Relaxed structures from a DFT study of these cases:
- H2O adsorbed on a full inhibitor layer of methanethiol (bound by MeSH → CH3S* + ½ H2; 8.1 per nm²) on bare W(110)
- the reaction CH3S* + H2O → MeSH + OH* at a full inhibitor layer of methanethiol (bound by MeSH → CH3S* + ½ H2; 8.1 per nm²) on bare W(110)

They can include metastable forms and reference structures, such as a clean host or a free molecule. Learned potentials proposed many of the starting structures, and made any amorphous part.

A slab (C12H38OS12W84), relaxed in r2SCAN+rVV10 with the first 42 atoms held:
147
Lattice="12.9382 0 0 -5.9863 11.47 0 0 0 27.5" pbc="T T F"
W 3.862 0.273 6
W 11.586 0.819 6
W 6.373 1.365 6
W 1.159 1.912 6
W 8.883 2.458 6
W 3.669 3.004 6
W -1.545 3.55 6
W 6.179 4.096 6
W 0.965 4.643 6
W 8.69 5.189 6
W 3.476 5.735 6
W -1.738 6.281 6
W 5.986 6.827 6
W 0.772 7.374 6
W 8.497 7.92 6
W 3.283 8.466 6
W -1.931 9.012 6
W 5.793 9.558 6
W 0.579 10.104 6
W -4.635 10.651 6
W 3.09 11.197 6
W 0 0 8.235
W 7.724 0.546 8.235
W 2.51 1.092 8.235
W 10.235 1.639 8.235
W 5.021 2.185 8.235
W -0.193 2.731 8.235
W 7.531 3.277 8.235
W 2.317 3.823 8.235
W 10.042 4.37 8.235
W 4.828 4.916 8.235
W -0.386 5.462 8.235
W 7.338 6.008 8.235
W 2.124 6.554 8.235
W -3.09 7.101 8.235
W 4.635 7.647 8.235
W -0.579 8.193 8.235
W 7.145 8.739 8.235
W 1.931 9.285 8.235
W -3.283 9.832 8.235
W 4.441 10.378 8.235
W -0.772 10.924 8.235
W 11.606 0.816 10.446
W 8.896 2.462 10.411
W 3.442 5.754 10.407
W 8.47 7.905 10.442
W 5.792 9.576 10.441
W -4.602 10.637 10.432
W 3.885 0.294 10.518
W 6.383 1.387 10.505
W 1.168 1.911 10.482
W 3.668 3.013 10.506
W -1.52 3.549 10.472
W 6.176 4.085 10.499
W 0.941 4.646 10.461
W 8.68 5.18 10.488
W -1.746 6.291 10.459
W 5.976 6.821 10.498
W 0.749 7.402 10.472
W 3.284 8.495 10.484
W -1.934 8.993 10.45
W 0.572 10.094 10.496
W 3.096 11.184 10.479
W 7.737 0.582 12.638
W 10.216 1.635 12.55
W 2.318 3.771 12.605
W 2.139 6.527 12.581
W -3.089 7.079 12.615
W 4.652 7.756 12.609
W -3.289 9.776 12.632
W -0.789 10.861 12.616
W -5.945 11.428 12.572
W 7.787 3.263 12.725
W 10.112 4.387 12.665
W 4.66 5.08 12.664
W -0.325 5.402 12.683
W 7.296 6.014 12.723
W 7.153 8.744 12.655
W 2.532 1.002 12.765
W -0.211 2.709 12.754
W -0.59 8.138 12.769
W 1.955 9.3 12.807
W 4.472 10.44 12.767
W 5.13 2.278 12.897
S 6.175 4.149 14.226
S 11.662 0.889 14.315
S 6.115 0.699 14.432
S 3.65 6.372 14.422
S 3.219 2.563 14.457
S -1.81 6.886 14.621
S 0.357 4.185 14.7
S 7.581 7.593 14.712
S 0.429 9.099 14.739
S 9.267 3.426 14.796
S 3.518 9.547 14.794
S -3.101 10.89 14.755
H -5.414 10.418 15.349
H 8.91 0.339 15.51
H 0.95 6.858 15.559
H 8.272 5.502 15.652
H 5.355 7.989 15.701
C -4.498 10.604 15.907
C 6.096 3.854 16.024
C 8.964 4.762 16.041
C 0.929 7.857 15.99
H -1.875 8.91 16.046
C 2.95 10.826 15.984
H -1.592 3.639 16.103
C 6.333 7.692 16.069
C -2.241 7.889 16.134
C 5.82 0.577 16.243
C 11.741 0.901 16.166
C 2.697 2.346 16.204
H 1.61 2.352 16.174
H 5.092 3.506 16.242
H 9.916 5.249 16.22
C 3.504 6.026 16.234
H -3.328 7.869 16.185
H 6.826 3.084 16.255
C -0.648 4.155 16.251
H 1.92 8.146 16.331
H 1.953 10.543 16.317
H -0.268 1.386 16.448
H 2.568 5.483 16.365
H 4.963 1.195 16.478
H 10.89 1.462 16.54
H -0.82 5.19 16.545
H -4.244 9.73 16.506
H -0.374 11 16.455
H 5.742 11.338 16.504
H 3.065 1.393 16.576
H 6.332 4.764 16.566
H 4.351 5.435 16.555
H 6.285 6.744 16.604
H -4.602 11.467 16.561
H 6.703 0.934 16.769
H 8.913 2.181 16.803
H 3.055 3.183 16.802
H 3.487 6.973 16.769
H 0.229 7.913 16.822
H 6.713 8.453 16.754
H 3.641 10.805 16.828
H -0.052 3.654 17.015
H 8.605 4.314 16.966
H -1.814 7.383 17
O 8.625 2.054 17.723
H 8.788 1.121 17.89

A slab (C12H38OS12W84), relaxed in r2SCAN+rVV10 with the first 42 atoms held:
147
Lattice="12.9382 0 0 -5.9863 11.47 0 0 0 27.5" pbc="T T F"
W 3.862 0.273 6
W 11.586 0.819 6
W 6.373 1.365 6
W 1.159 1.912 6
W 8.883 2.458 6
W 3.669 3.004 6
W -1.545 3.55 6
W 6.179 4.096 6
W 0.965 4.643 6
W 8.69 5.189 6
W 3.476 5.735 6
W -1.738 6.281 6
W 5.986 6.827 6
W 0.772 7.374 6
W 8.497 7.92 6
W 3.283 8.466 6
W -1.931 9.012 6
W 5.793 9.558 6
W 0.579 10.104 6
W -4.635 10.651 6
W 3.09 11.197 6
W 0 0 8.235
W 7.724 0.546 8.235
W 2.51 1.092 8.235
W 10.235 1.639 8.235
W 5.021 2.185 8.235
W -0.193 2.731 8.235
W 7.531 3.277 8.235
W 2.317 3.823 8.235
W 10.042 4.37 8.235
W 4.828 4.916 8.235
W -0.386 5.462 8.235
W 7.338 6.008 8.235
W 2.124 6.554 8.235
W -3.09 7.101 8.235
W 4.635 7.647 8.235
W -0.579 8.193 8.235
W 7.145 8.739 8.235
W 1.931 9.285 8.235
W -3.283 9.832 8.235
W 4.441 10.378 8.235
W -0.772 10.924 8.235
W 11.606 0.816 10.447
W 8.896 2.462 10.411
W 3.441 5.754 10.406
W 8.469 7.906 10.441
W -1.933 8.993 10.45
W 5.792 9.577 10.441
W -4.602 10.637 10.432
W 3.886 0.294 10.518
W 6.383 1.387 10.506
W 1.168 1.91 10.482
W 3.669 3.013 10.505
W -1.52 3.549 10.473
W 6.176 4.085 10.499
W 0.94 4.645 10.462
W 8.68 5.18 10.489
W -1.746 6.291 10.459
W 5.976 6.821 10.498
W 0.749 7.401 10.472
W 3.284 8.495 10.484
W 0.571 10.093 10.496
W 3.096 11.184 10.479
W 7.737 0.581 12.639
W 10.216 1.636 12.551
W 2.32 3.77 12.603
W 2.139 6.529 12.581
W -3.089 7.081 12.612
W 4.652 7.758 12.608
W -3.289 9.775 12.63
W -0.788 10.861 12.617
W -5.944 11.429 12.572
W 7.791 3.263 12.725
W 10.113 4.386 12.667
W 4.658 5.08 12.662
W -0.324 5.402 12.684
W 7.294 6.016 12.723
W 7.152 8.746 12.654
W 2.533 1.003 12.765
W -0.211 2.708 12.755
W -0.592 8.136 12.769
W 1.954 9.301 12.809
W 4.472 10.442 12.769
W 5.129 2.28 12.897
S 6.177 4.155 14.22
S 11.654 0.874 14.316
S 6.118 0.703 14.433
S 3.65 6.374 14.421
S 3.221 2.564 14.458
S -1.812 6.877 14.617
S 0.358 4.18 14.701
S 7.572 7.599 14.715
S 0.422 9.102 14.737
S 9.264 3.427 14.803
S 3.51 9.552 14.797
S -3.094 10.889 14.753
H -5.403 10.41 15.345
H 8.875 0.332 15.504
H 8.345 5.562 15.606
H 0.927 6.863 15.572
H 5.346 8.008 15.703
C -4.489 10.603 15.905
C 6.09 3.866 16.017
C 8.964 4.778 16.033
C 0.924 7.866 15.994
H -1.888 8.902 16.041
C 2.936 10.823 15.981
H -1.582 3.592 16.097
C 6.322 7.704 16.07
C -2.24 7.876 16.135
C 5.838 0.583 16.249
C 11.723 0.852 16.165
H 1.615 2.311 16.175
C 2.702 2.334 16.205
H 5.08 3.533 16.233
C 3.5 6.035 16.234
H -3.326 7.843 16.196
H 6.808 3.085 16.252
C -0.651 4.13 16.251
H 9.931 5.203 16.283
H 1.922 8.147 16.317
H 1.945 10.527 16.319
H 2.565 5.49 16.365
H 5.028 1.256 16.5
H -0.308 1.369 16.461
H -0.843 5.161 16.544
H -4.234 9.733 16.509
H -0.425 11.02 16.452
H 5.764 11.281 16.479
H 1.386 0 16.553
H 3.096 1.392 16.575
H 10.842 1.356 16.55
H 6.334 4.777 16.554
H 4.347 5.446 16.559
H 6.266 6.754 16.601
H 6.749 0.866 16.771
H 8.94 2.198 16.806
H 3.039 3.181 16.802
H 3.481 6.983 16.765
H 0.236 7.94 16.834
H 6.707 8.46 16.758
H 3.613 10.834 16.832
H 8.505 4.358 16.927
H -0.044 3.64 17.015
H -1.795 7.378 16.997
O 8.664 1.932 17.701
H 9.065 2.586 18.279

A slab (C12H36S12W84), relaxed in r2SCAN+rVV10 with the first 42 atoms held:
144
Lattice="12.9382 0 0 -5.9863 11.47 0 0 0 27.5" pbc="T T F"
W 3.862 0.273 6
W 11.586 0.819 6
W 6.373 1.365 6
W 1.159 1.912 6
W 8.883 2.458 6
W 3.669 3.004 6
W -1.545 3.55 6
W 6.179 4.096 6
W 0.965 4.643 6
W 8.69 5.189 6
W 3.476 5.735 6
W -1.738 6.281 6
W 5.986 6.827 6
W 0.772 7.374 6
W 8.497 7.92 6
W 3.283 8.466 6
W -1.931 9.012 6
W 5.793 9.558 6
W 0.579 10.104 6
W -4.635 10.651 6
W 3.09 11.197 6
W 0 0 8.235
W 7.724 0.546 8.235
W 2.51 1.092 8.235
W 10.235 1.639 8.235
W 5.021 2.185 8.235
W -0.193 2.731 8.235
W 7.531 3.277 8.235
W 2.317 3.823 8.235
W 10.042 4.37 8.235
W 4.828 4.916 8.235
W -0.386 5.462 8.235
W 7.338 6.008 8.235
W 2.124 6.554 8.235
W -3.09 7.101 8.235
W 4.635 7.647 8.235
W -0.579 8.193 8.235
W 7.145 8.739 8.235
W 1.931 9.285 8.235
W -3.283 9.832 8.235
W 4.441 10.378 8.235
W -0.772 10.924 8.235
W 11.593 0.823 10.433
W 8.886 2.458 10.39
W 3.438 5.75 10.416
W -1.925 8.994 10.449
W -4.616 10.635 10.443
W 3.884 0.287 10.469
W 6.383 1.382 10.498
W 1.171 1.91 10.523
W 3.659 3.023 10.53
W -1.523 3.55 10.469
W 6.165 4.097 10.47
W 0.947 4.636 10.489
W 8.676 5.179 10.475
W -1.745 6.293 10.46
W 5.982 6.835 10.504
W 0.751 7.401 10.466
W 8.467 7.908 10.47
W 3.297 8.486 10.474
W 5.812 9.589 10.493
W 0.575 10.087 10.479
W 3.092 11.174 10.475
W 10.173 1.644 12.515
W 7.73 0.527 12.638
W 2.108 6.534 12.553
W -3.088 7.055 12.612
W 4.64 7.733 12.602
W -3.233 9.846 12.582
W -0.802 10.861 12.618
W 2.559 1.05 12.68
W 5.164 2.186 12.71
W -0.247 2.685 12.746
W 7.768 3.241 12.691
W 10.08 4.401 12.651
W 4.664 5.064 12.671
W -0.364 5.423 12.656
W 7.28 5.984 12.716
W 4.483 10.463 12.732
W -5.906 11.439 12.708
W 2.324 3.756 12.836
W -0.589 8.148 12.801
W 7.195 8.707 12.762
W 1.948 9.258 12.792
S 6.102 3.992 14.188
S 11.498 0.903 14.331
S 6.051 0.691 14.445
S -4.705 10.338 14.449
S 3.08 5.472 14.452
S 3.646 9.178 14.576
S 3.032 2.23 14.724
S 9.229 3.377 14.73
S 0.139 4.179 14.686
S -1.897 7.086 14.688
S 7.469 7.283 14.774
S 0.528 9.04 14.776
H 5.271 6.492 15.51
H 0.598 6.757 15.612
H -2.439 9.306 15.606
H 0.916 1.533 15.673
H 3.037 11.164 15.824
H 7.933 5.116 15.899
C 6.054 7.104 15.946
C 1.015 7.705 15.942
C 5.967 3.64 15.972
H 9.667 5.38 16.028
H 2.099 7.64 15.957
C -2.301 8.306 16.016
C 1.849 1.88 16.098
H 5.053 3.06 16.079
C 8.883 4.626 16.056
H 6.562 9.88 16.103
C 3.239 10.135 16.12
C 5.607 0.373 16.217
C 11.372 1.022 16.17
H 6.841 3.05 16.236
H -1.765 3.641 16.161
H 5.642 8.083 16.179
C 7.627 10.082 16.178
C -0.845 4.206 16.251
C 3.002 5.212 16.281
H 4.633 0.831 16.385
H 10.392 1.458 16.356
H -0.416 10.765 16.356
H -0.781 1.672 16.538
H 3.454 4.253 16.51
H 5.926 4.566 16.536
H -1.065 5.252 16.46
H -3.219 7.939 16.476
H 11.461 0.034 16.598
H 1.95 5.217 16.557
H -4.791 9.226 16.596
H 2.355 9.698 16.574
H 2.31 1.099 16.706
H 1.698 2.775 16.699
H -1.494 8.3 16.748
H 3.535 6.026 16.771
H 4.079 10.064 16.809
H -5.117 10.984 16.753
H 6.368 0.825 16.851
H 6.449 6.652 16.859
H 0.645 7.968 16.937
H -0.211 3.789 17.035
H 8.895 4.095 17.01

A slab (C11H34OS11W84), relaxed in r2SCAN+rVV10 with the first 42 atoms held:
141
Lattice="12.9382 0 0 -5.9863 11.47 0 0 0 27.5" pbc="T T F"
W 3.862 0.273 6
W 11.586 0.819 6
W 6.373 1.365 6
W 1.159 1.912 6
W 8.883 2.458 6
W 3.669 3.004 6
W -1.545 3.55 6
W 6.179 4.096 6
W 0.965 4.643 6
W 8.69 5.189 6
W 3.476 5.735 6
W -1.738 6.281 6
W 5.986 6.827 6
W 0.772 7.374 6
W 8.497 7.92 6
W 3.283 8.466 6
W -1.931 9.012 6
W 5.793 9.558 6
W 0.579 10.104 6
W -4.635 10.651 6
W 3.09 11.197 6
W 0 0 8.235
W 7.724 0.546 8.235
W 2.51 1.092 8.235
W 10.235 1.639 8.235
W 5.021 2.185 8.235
W -0.193 2.731 8.235
W 7.531 3.277 8.235
W 2.317 3.823 8.235
W 10.042 4.37 8.235
W 4.828 4.916 8.235
W -0.386 5.462 8.235
W 7.338 6.008 8.235
W 2.124 6.554 8.235
W -3.09 7.101 8.235
W 4.635 7.647 8.235
W -0.579 8.193 8.235
W 7.145 8.739 8.235
W 1.931 9.285 8.235
W -3.283 9.832 8.235
W 4.441 10.378 8.235
W -0.772 10.924 8.235
W 11.599 0.817 10.433
W 8.896 2.459 10.415
W 3.442 5.753 10.415
W -4.611 10.616 10.406
W 3.896 0.297 10.499
W 6.379 1.378 10.511
W 1.172 1.922 10.482
W 3.677 3.038 10.524
W -1.522 3.549 10.468
W 6.169 4.092 10.505
W 0.948 4.639 10.482
W 8.679 5.178 10.497
W -1.75 6.29 10.465
W 5.984 6.832 10.495
W 0.746 7.401 10.465
W 8.473 7.904 10.453
W 3.29 8.491 10.462
W -1.933 9.012 10.491
W 5.798 9.581 10.451
W 0.567 10.09 10.498
W 3.094 11.178 10.466
W 7.746 0.554 12.613
W 2.463 1.042 12.561
W 10.23 1.629 12.552
W 2.115 6.559 12.554
W -3.079 7.084 12.63
W 4.625 7.747 12.577
W -3.294 9.801 12.641
W -5.933 11.422 12.59
W -0.221 2.686 12.732
W 7.775 3.248 12.719
W 10.098 4.384 12.672
W 4.696 5.102 12.663
W -0.354 5.399 12.668
W 7.182 8.748 12.663
W 4.482 10.448 12.725
W -0.826 10.914 12.708
W 2.332 3.813 12.778
W 7.284 6.017 12.753
W -0.568 8.103 12.785
W 1.95 9.263 12.786
W 5.141 2.254 12.897
S 6.168 4.139 14.236
S 11.638 0.766 14.329
O -2.28 10.516 14.332
S 3.093 5.493 14.448
S 6.233 0.729 14.458
S 3.189 2.24 14.453
S 3.619 9.224 14.597
S 0.193 4.097 14.704
S -1.892 6.973 14.707
S 9.25 3.364 14.757
S 7.538 7.567 14.75
S 0.497 9.033 14.771
H -1.901 9.817 14.882
H 5.29 6.931 15.544
H 0.637 6.761 15.616
H 8.126 5.326 15.758
H 3.109 11.296 15.759
H -3.227 8.71 15.884
C 5.994 3.872 16.036
C 8.936 4.663 16.044
C 6.153 7.442 15.967
C 0.996 7.727 15.965
H 2.082 7.719 16.031
H 2.595 0.571 16.079
C 2.624 1.66 16.111
H -1.678 3.348 16.135
H 9.842 5.255 16.124
C -2.384 8.073 16.145
C 3.256 10.268 16.092
C 11.902 0.611 16.161
H 1.63 2.087 16.229
H 5.077 3.309 16.172
C 5.981 0.481 16.262
H 6.852 3.285 16.346
C -0.792 3.963 16.264
C 2.977 5.199 16.272
H 5.867 8.453 16.254
H -0.18 1.231 16.408
H 6.139 11.033 16.351
H 4.961 0.761 16.507
H 3.289 4.182 16.484
H -1.526 8.655 16.488
H 0.16 10.894 16.461
H 5.96 4.827 16.552
H -1.065 4.977 16.557
H 1.939 5.339 16.561
H 2.349 9.886 16.558
H 11.012 0.945 16.689
H 6.703 1.096 16.796
H 3.623 5.92 16.775
H 6.536 6.913 16.843
H 4.091 10.186 16.785
H 3.279 2.023 16.904
H -2.693 7.392 16.94
H 0.564 7.971 16.938
H -0.128 3.532 17.016
H 8.732 4.161 16.991

A slab (C11H34OS11W84), relaxed in r2SCAN+rVV10 with the first 42 atoms held:
141
Lattice="12.9382 0 0 -5.9863 11.47 0 0 0 27.5" pbc="T T F"
W 3.862 0.273 6
W 11.586 0.819 6
W 6.373 1.366 6
W 1.159 1.912 6
W 8.883 2.458 6
W 3.669 3.004 6
W -1.545 3.55 6
W 6.18 4.096 6
W 0.966 4.643 6
W 8.69 5.189 6
W 3.476 5.735 6
W -1.738 6.281 6
W 5.986 6.827 6
W 0.772 7.374 6
W 8.497 7.92 6
W 3.283 8.466 6
W -1.931 9.012 6
W 5.793 9.558 6
W 0.579 10.104 6
W -4.635 10.651 6
W 3.09 11.197 6
W 0 0 8.235
W 7.724 0.546 8.235
W 2.51 1.092 8.235
W 10.235 1.639 8.235
W 5.021 2.185 8.235
W -0.193 2.731 8.235
W 7.531 3.277 8.235
W 2.317 3.823 8.235
W 10.042 4.37 8.235
W 4.828 4.916 8.235
W -0.386 5.462 8.235
W 7.338 6.008 8.235
W 2.124 6.554 8.235
W -3.09 7.1 8.235
W 4.635 7.647 8.235
W -0.579 8.193 8.235
W 7.145 8.739 8.235
W 1.931 9.285 8.235
W -3.283 9.832 8.235
W 4.442 10.378 8.235
W -0.772 10.924 8.235
W 11.603 0.822 10.436
W 8.897 2.459 10.412
W 3.439 5.75 10.411
W 5.794 9.578 10.435
W -4.599 10.623 10.419
W 3.885 0.303 10.507
W 6.384 1.39 10.504
W 1.18 1.922 10.505
W 3.668 3.027 10.546
W -1.52 3.549 10.471
W 6.167 4.093 10.505
W 0.946 4.636 10.484
W 8.675 5.179 10.493
W -1.746 6.29 10.471
W 5.976 6.831 10.492
W 0.746 7.399 10.462
W 8.476 7.902 10.453
W 3.286 8.491 10.463
W -1.934 8.989 10.45
W 0.572 10.091 10.481
W 3.091 11.185 10.474
W 2.102 6.554 12.549
W 6.966 11.427 12.548
W 7.746 0.564 12.637
W 10.218 1.632 12.551
W -3.094 7.085 12.63
W 4.625 7.75 12.577
W 7.152 8.748 12.646
W -3.289 9.81 12.623
W -0.776 10.849 12.585
W 2.522 0.98 12.703
W -0.223 2.695 12.749
W 7.766 3.249 12.717
W 10.093 4.387 12.666
W 4.689 5.109 12.662
W -0.358 5.412 12.671
W 7.279 6.023 12.75
W 4.473 10.448 12.73
W 2.329 3.8 12.788
W -0.592 8.147 12.808
W 1.954 9.261 12.79
W 5.155 2.226 12.893
S 6.162 4.13 14.23
S 11.657 0.795 14.322
S 6.106 0.627 14.447
S 3.088 5.516 14.436
O -3.421 10.925 14.397
S 3.23 2.347 14.496
S 3.63 9.218 14.6
S 0.165 4.133 14.72
S -1.899 7.103 14.713
S 7.548 7.593 14.734
H -4.335 10.739 14.674
S 9.245 3.385 14.756
S 0.515 9.068 14.778
H 0.624 6.793 15.631
H 5.316 6.932 15.555
H -2.453 9.338 15.584
H 8.086 5.328 15.743
H 3.084 11.293 15.746
C 6.03 3.862 16.031
C 8.932 4.709 16.017
C 6.178 7.451 15.97
H 2.098 7.722 15.998
C 1.012 7.754 15.96
C -2.321 8.348 16.015
C 11.958 0.664 16.148
H -1.707 3.387 16.148
H 9.812 5.345 16.052
C 3.273 10.275 16.089
C 5.642 0.344 16.214
H 2.46 0.811 16.185
C 2.642 1.882 16.18
H 5.096 3.334 16.185
H -1.333 11.358 16.22
H 1.729 2.458 16.329
H 6.875 3.239 16.314
C -0.83 4.015 16.274
C 3 5.278 16.27
H 5.886 8.459 16.264
H -0.112 1.28 16.368
H 6.183 11.085 16.353
H 3.455 4.33 16.532
H -1.119 5.03 16.545
H 1.949 5.283 16.547
H -3.253 8.007 16.466
H 6.041 4.813 16.557
H 2.395 9.869 16.589
H 0.391 11.131 16.629
H 11.081 1.014 16.69
H 5.654 1.294 16.743
H 3.534 6.103 16.741
H 6.577 6.922 16.84
H -1.524 8.351 16.758
H 4.132 10.228 16.756
H 3.387 2.151 16.928
H 0.614 8.016 16.944
H -0.169 3.604 17.039
H 8.778 4.223 16.982
